With r2SCAN, we obtain for Ta2Mo2C3 [C2/m] a mass per unit volume of 11.74 g/cm^3, a ΔE vs. competing phases of 44 meV atom⁻¹, an E_coh of 7.55 eV per atom and an electronic DOS g(EF) of 0.40 per eV per atom.
Calculations on AgCuAl₂O₄ (silver copper aluminum oxide) [P-6m2, no. 187] with r2SCAN yield an ε∞ (r2SCAN) of 5.30.
Calculations on the (0 1 1) surface of Sr₃Mg₄Ge₄ (strontium magnesium germanide) [Immm, no. 71] with r2SCAN yield an E_surf of 0.81 J/m².
Calculations on Ag₄Ir₃BS₈O₃₂ [C2/m, no. 12] with HSE06 yield a volume per atom of 12.7 Å3/atom.
With r2SCAN+rVV10, we obtain for Sc₄GeSe₃ [R-3m, no. 166] a heat of formation of -1.65 eV per atom.
Calculations on K₂Ni₂C₁₂O₁₂·2H₂O [P2₁/c, no. 14] with r2SCAN yield a bulk elastic modulus of 60 GPa.
With r2SCAN, we obtain for Pd₁₅MoSe₃₂ (palladium molybdenum selenide) [P-1, no. 2] a bulk elastic modulus of 55 GPa.
Calculations on 6H-perovskite Ba₃MgSb₂O₉ with r2SCAN yield a magnetization M of 0.00 Bohr magnetons per atom.
With r2SCAN, we obtain for a dilute In impurity in MgZr₅N₆ (magnesium zirconium nitride) [C2/m, no. 12] a solution enthalpy ΔH_sol of indium of 2.01 eV, an In dissolution enthalpy under solute-saturated conditions of 2.01 eV and a ΔV_rel(In) of 1.6 Å3.
Calculations on Hg₈Cd₇RuTe₈Se₈ [P1, no. 1] with r2SCAN+rVV10 yield a volume per atom of 31.3 Å3/atom.
Calculations on MgO (magnesium oxide) [Fm-3m, no. 225] with r2SCAN+rVV10 yield an electron effective mass for density of states calculations of 0.37 m_e, a valence-band DOS effective mass of 4.96 m_e, a minimum directional electron effective mass of 0.38 m_e, an effective electron mass mn* in the direction of largest mass of 0.38 m_e, an absolute CBM offset between spin channels of 0.00 eV and a minimum splitting between the top two valence bands near the VBM of 0.00 eV.
Calculations on intermetallic Y₂CuAl₈ [P4/mmm, no. 123] with r2SCAN yield a bulk elastic modulus of 82 GPa.
With r2SCAN+U+rVV10, we obtain for La₄PtO₈ (lanthanum platinum oxide) [Cmmm, no. 65] a volume per atom of 14.3 Å3/atom.
With r2SCAN, we obtain for SnV₄O₁₂ (tin vanadium oxide) [C2, no. 5] a magnetization M of 0.00 Bohr magnetons per atom.
With r2SCAN, we obtain for Mn₂Co₃Si (manganese cobalt silicide) [P-3m1, no. 164] a heat of formation of -0.37 eV per atom.
With HSE06, we obtain for BiSb₃Te₃S₃ [Cm, no. 8] a computed lowest direct bandgap of 0.55 eV and a computed band gap including spin-orbit coupling of 0.26 eV.